At the DFT (PBEsol) level, monoclinic Sr₂Ag₂ZrSe₃S₂ in C2/m shows an energy relative to the composition-weighted average of Sr₂Ag₂ZrS₅ and Sr₂Ag₂ZrSe₅ in their C2/m forms of 6.577 meV/atom.